First-principles data

1. tetragonal SiS₂, +0.5% [100] uniaxial strain: TASK calculated energy band gap 4.3 eV
2. InGa2AlP4 [P3m1], on the lattice of InGa2AlAs4: evGW0@r2SCAN calculated energy band gap 1.7 eV
3. Al₂B₅N₆P [R3m], +3% (0001) biaxial strain: DFT-HSE06 calculated energy band gap 0.9 eV
4. AlPSiS [P3m1], in the AlAsSiS lattice: PBEsol0 calculated energy band gap 2.4 eV
5. half-Heusler IrTiAs, +1% biaxial strain in (001), no Poisson relaxation: DFT-HSE06 calculated energy band gap 1.4 eV
6. bismuth tungsten oxide Bi₂WO₆ [Aea2], uniaxial ε_[010] = -2.25%, ε_⊥ = 0: evGW0@r2SCAN calculated energy band gap 3.6 eV
7. calcium gallium oxide Ca₃Ga₂O₆ [I4/mmm], pressurized to 6 GPa: DFT-HSE06 calculated energy band gap 3.5 eV
8. intermetallic V₆WSn [Pm3̄]: HSE12 calculated energy band gap 0.0 eV
9. intermetallic Pd₃Sn₄ [C2/m]: DFT-HSE06 calculated energy band gap 0.0 eV
10. magnesium mercury sulfide MgHgS₂ [P3m1]: HISS calculated energy band gap 1.9 eV
11. In2AlGaTe2Se2 [P1]: DFT-r2SCAN calculated energy band gap 0.8 eV
12. yttrium indium vanadium oxide YInV₂O₈ [I4̄]: r2SCAN+D3(BJ)-ATM calculated energy band gap 2.5 eV
13. zirconium titanium tantalum nitride ZrTi₂TaN₄ [P2/m]: DFT-HSE06 calculated energy band gap 0.0 eV
14. intermetallic PtAu₅ [C2/m]: rev-vdW-DF2 calculated energy band gap 0.0 eV
15. 2H-WS₂ [P6₃/mmc], shear strain of +4.5% between the [0001] and [11̄00] directions: MN12-SX calculated energy band gap 1.6 eV [experiment: unstrained WS2 (P63/mmc): band gap 1.35 eV (indirect)]
16. L12 VNi3 [Pm-3m]: r2SCAN+rVV10 calculated energy band gap 0.0 eV